Task: estimate the r2SCAN result for an oxygen–oxygen defect pair (O_As–O_As) in zinc-blende AlAs [F-43m] (charge +2, C2v symmetry, local vibrational mode: the 3rd highest of 10 found about its light atoms, shared by the defect's O and O) (remark: further local modes may be missing).
Answer: harmonic wavenumber 471 cm-1, harmonic wavenumber (64-site cell, one k-point) 471 cm-1 and harmonic wavenumber (¹⁸O in place of ¹⁶O at both of the defect's O) 453 cm-1

Q: What does PBEsol give for the molybdenum–vacancy pair moving on the platinum sublattice in face-centered cubic Pt (path: the lowest for long-range travel) (remark: an unconfirmed saddle; this method missed its lab check)?
A: The migration barrier at a hydrostatic volume change of -1.5% is 2.833 eV, the migration barrier at a hydrostatic volume change of +1.5% is 2.648 eV, the migration barrier at -2% biaxial strain in the (111) plane in the most favourable orientation is 2.700 eV, the migration barrier at +2% biaxial strain in the (111) plane in the most favourable orientation is 2.545 eV, the migration barrier at -1% strain under uniaxial stress along [100] in the most favourable orientation is 2.700 eV and the migration barrier at +1% strain under uniaxial stress along [100] in the most favourable orientation is 2.628 eV.

Task: estimate the transition-state theory on r²SCAN+rVV10 with RPBE's prefactor result for a single Mn adatom at a type-A step edge (square microfacet) of Ni(111) (remark: this method missed its lab check on barriers).
Answer: rate per path of hopping along the step's foot (25 °C) 3.6e+08 s⁻¹, rate per path of hopping along the step's foot (100 °C) 2.2e+09 s⁻¹, rate per path of hopping along the step's foot (250 °C) 1.8e+10 s⁻¹ and rate per path of hopping along the step's foot (400 °C) 5.7e+10 s⁻¹

Q: What does r²SCAN on r²SCAN+rVV10 geometries give for a Cl atom (in AlCl2; bonded to Al; one of 2 alike) of reacted AlCl3 (split into AlCl2 (on O) and CH3Cl (with CH3 from the slab, with no bond to the surface)) on α-cristobalite SiO2(101) with a surface OCH3 density of 4.9 nm⁻² (adsorbed at an areal density of 0.61/nm²) (remark: other products may be lower)?
A: The Bader charge of Cl (ground state) is -0.80 e, the Bader charge of Cl (with the core hole, counting its charge) is 0.02 e and the adsorbate's gain of Bader electrons with the core hole (which overstates the charge transfer) is 0.14.

Task: estimate the PBEsol on r²SCAN geometries result for a substitutional cobalt impurity at the boron site (Co_B) in hexagonal B2 Hf1 [P6/mmm] (rich limits from the elemental reference phases or the onset of spontaneous vacancy formation, neglecting secondary compound phases) (remark: not checked against measurements; may not be converged with the cell's size).
Answer: solution energy (Hf-rich, Co from bulk Co) 1.12 eV and solution energy (B-rich, Co from bulk Co) 2.74 eV

Q: What does r²SCAN+rVV10 give for a freestanding (001)-oriented ZrO2 thin film 6 cation layers thick, cut from the ferroelectric orthorhombic Pca2_1 phase (polar axis [001], (1×2) slab, 2 OH⁻/H⁺ adsorbed on the positive/negative faces and 1 Zr-site Sn per 53 Å² cell, dopants in the first cation layer of the positively polarized face) (remark: this method missed its lab check)?
A: The segregation energy from the film's middle (negative if favorable) is -0.498 eV per Sn.

Task: estimate the PBEsol ΔSCF on HSE06 geometries result for a Si atom (bonded to 3 O at 1.63 to 1.70 Å and 1 Si at 2.40 Å; 1.3 Å from the defect's centre; 0.7 Å into the amorphous SiO2 from the interface) at an O vacancy (charge 0; 1.9 Å into the amorphous SiO2 from the interface) in a stack of interface model of orthorhombic Hf0.5Zr0.5O2(100) on a-SiO2 (remark: atoms' shifts narrowly missed their lab check; one small model of the interface; the alloy is an ordered stand-in; the frozen core made Si's shifts 12% too large in test molecules).
Answer: core-level Si 2p binding-energy shift (relative to the same atom without the defect) -0.42 eV, initial-state part of the Si 2p shift (relative to the same atom without the defect) -0.04 eV and final-state (screening) part of the Si 2p shift (relative to the same atom without the defect) -0.38 eV

Task: estimate the r²SCAN+rVV10 result for layered hexagonal Zn0.67Mg0.33O (flatness imposed) with an Se content of 4.17% on the anion sublattice (stress-free, Zn32Mg16O46Se2 SQS supercell, one configuration).
Answer: volume per cation site 23.07 Å³ and c/a ratio 1.287